* amorphous HfO2 with 6.7 OH per nm², reaction O-H* + HfCl4 → O-HfCl3* + HCl at a full inhibitor layer of pinacolborane (bound by HBpin + H* → BC6H12O2* + H2; 3.3 per nm²), 1.19 nm² cell, gas at 10 Pa: transition-state theory on HSE06-D3(BJ)//r2SCAN+rVV10 (remark: not checked against measurements; from a constrained structure, not a true saddle; one patch of a glass that a learned potential made; the true top may be higher; with estimated vibrations) log10 of the rate constant from the adsorbed state in s⁻¹ at 250 °C -6.6
* bare TiN(100), reaction MoCl5 → MoCl5* (between the inhibitors) at a full inhibitor layer of benzenethiol (bound by PhSH → C6H5S* + ½ H2; 2.8 per nm²), 1.78 nm² cell, gas at 10 Pa: transition-state theory on optB88-vdW//r2SCAN+rVV10 (remark: not checked against measurements; a lower path may exist; from a constrained structure, not a true saddle; the inhibitors move aside, over an unknown barrier; the top may be a constrained point on the way into the layer; with estimated vibrations) log10 of the rate constant from the adsorbed state in s⁻¹ at 400 °C -1.1
* clean Ru(0001), reaction [C4H9S]* + HfCp2Me2 → Me* + [C4H9S]Hf(C5H5)2Me (HfCp2Me2 = bis(cyclopentadienyl)dimethylhafnium) at a full inhibitor layer of butanethiol (bound by BuSH → C4H9S* + ½ H2; 5.7 per nm²), 1.57 nm² periodic slab, gas held at 10 Pa: transition-state theory on rev-vdW-DF2//r2SCAN+rVV10 (remark: not checked against measurements; an inhibitor lifts off the surface, over an unknown barrier; from a constrained structure, not a true saddle; with estimated vibrations) log10 of the rate constant from the adsorbed state in s⁻¹ at 250 °C -53.8
* clean W(110), reaction Hf(MeCp)2Me(OMe) → Hf(MeCp)2(OMe)* + Me* (Hf(MeCp)2Me(OMe) = methoxo(methyl)bis(methylcyclopentadienyl)hafnium) at a full inhibitor layer of butanethiol (bound by BuSH → C4H9S* + ½ H2; 6.1 per nm²), 1.48 nm² periodic slab, gas held at 10 Pa: transition-state theory on optB88-vdW//r2SCAN+rVV10 (remark: not checked against measurements; from a constrained structure, not a true saddle; with estimated vibrations) log10 of the rate constant from the adsorbed state in s⁻¹ at 250 °C -63.1
* a-SiO2 with a surface OH coverage of 4.1 per nm², reaction O-[C5H10F3Si]* + Ru(EtCp)2 → O-Ru(EtCp)* + [C5H10F3Si]EtCp (Ru(EtCp)2 = bis(ethylcyclopentadienyl)ruthenium) at a full inhibitor layer of (dimethylamino)dimethyl(3,3,3-trifluoropropyl)silane (bound by SiMe2(C2H4CF3)(NMe2) + H* → SiC5H10F3* + C2H7N; 2.1 per nm²), 1.45 nm² periodic slab, gas held at 10 Pa: transition-state theory on optB88-vdW//r2SCAN+rVV10 (remark: not checked against measurements; a higher saddle may lie on the way; one patch of a glass that a learned potential made; the slab has a lower form; with estimated vibrations) log10 of the rate constant from the adsorbed state in s⁻¹ at 250 °C -22.2
* amorphous TiO2 carrying chemisorbed O-Mo(PhEt)(PhEt·H)* (from Mo(PhEt)2 + O-H*, H added to one PhEt), 4.1 OH per nm², reaction Mo(PhEt)(PhEt·H)* + H2 → Mo(PhEt·H)(H2)* + PhEt (with the co-reactant's H-H bond parted), 1.46 nm² periodic slab, gas held at 10 Pa: transition-state theory on optB88-vdW//r2SCAN+rVV10 (remark: not checked against measurements; a higher saddle may lie on the way; a lower path may exist; an unconfirmed saddle; from a constrained structure, not a true saddle; its electronic state is in doubt; one patch of a glass that a learned potential made; the precursor's own reaction is doubtful) log10 of the rate constant from the adsorbed state in s⁻¹ at 250 °C -1.7
* clean Co(0001), reaction [C4H9O3P]H* + MoO2Cl2 → [C4H9O3P]MoOCl2(OH)* at a full inhibitor layer of butylphosphonic acid (bound by BuPO3H2 → PC4H10O3* + ½ H2; 5.4 per nm²), 1.47 nm² periodic slab, gas held at 10 Pa: transition-state theory on rev-vdW-DF2//r2SCAN+rVV10 (remark: not checked against measurements; a higher saddle may lie on the way; an unconfirmed saddle; with estimated vibrations) log10 of the rate constant from the adsorbed state in s⁻¹ at 400 °C -6.7
* clean Cu(111), reaction CoCp(CO)2 → Co(CO)2* + C5H5* (CoCp(CO)2 = dicarbonyl(cyclopentadienyl)cobalt) at a full inhibitor layer of aniline (bound by aniline → C6H6N* + ½ H2; 5.4 per nm²), less one molecule per cell,, 1.48 nm² periodic slab, gas held at 10 Pa: transition-state theory on rev-vdW-DF2//r2SCAN+rVV10 (remark: not checked against measurements; from a constrained structure, not a true saddle; the inhibitors move aside, over an unknown barrier; with estimated vibrations) log10 of the rate constant from the adsorbed state in s⁻¹ at 250 °C -20.2
* amorphous Ta2O5 with 4.7 OH per nm², carrying the product of O-H* + MoOF4 → O-MoOF3* + HF, reaction MoOF3* + H2 → MoHF3(OH)*, 1.27 nm² cell, gas at 10 Pa: transition-state theory on rev-vdW-DF2//r2SCAN+rVV10 (remark: not checked against measurements; one patch of a glass that a learned potential made; the precursor's own reaction is doubtful; the slab has a lower form; with estimated vibrations) log10 of the rate constant from the adsorbed state in s⁻¹ at 250 °C -10.4
* clean Mo(110), reaction Ru(tmm)(CO)3 → Ru(tmm)(CO)2* + CO* (Ru(tmm)(CO)3 = tricarbonyl(trimethylenemethane)ruthenium) at a full inhibitor layer of butanal (bound by butanal → C4H7O* + ½ H2; 5.9 per nm²), less one molecule per cell,, 1.54 nm² periodic slab, gas held at 10 Pa: transition-state theory on rev-vdW-DF2//r2SCAN+rVV10 (remark: not checked against measurements; from a constrained structure, not a true saddle; the inhibitors move aside, over an unknown barrier; the top may be a constrained point on the way into the layer; the top may be too high; with estimated vibrations) log10 of the rate constant from the adsorbed state in s⁻¹ at 250 °C -9.5
* β-Si3N4(0001) with a mixed termination of Si-H at 6.0 nm⁻² and NH at 6.0 nm⁻², reaction MoF6 → MoF5* + F* (opening one of the surface's Si-N bonds), 1.50 nm² periodic slab, gas held at 10 Pa: transition-state theory on HSE06-D3(BJ)//r2SCAN+rVV10 (remark: r2SCAN+rVV10 missed its lab check on sticking probabilities; includes a rearrangement of the surface; the adsorbed molecule has a nearly broken bond; the path was followed in a higher electronic state; with estimated vibrations) log10 of the rate constant from the adsorbed state in s⁻¹ at 250 °C -28.6
* a-Al2O3 with a surface OH coverage of 7.2 per nm², reaction O-[C4H11Si]* + MoO2Cl2 → O-MoOCl2(O[C4H11Si])* at a full inhibitor layer of butylsilane (bound by SiH3(nBu) + H* → SiC4H11* + H2; 2.7 per nm²), 1.11 nm² periodic slab, gas held at 10 Pa: transition-state theory on ωB97M-V//r2SCAN+rVV10 (remark: not checked against measurements; from a constrained structure, not a true saddle; one patch of a glass that a learned potential made; the slab has a lower form; with estimated vibrations) log10 of the rate constant from the adsorbed state in s⁻¹ at 400 °C 5.3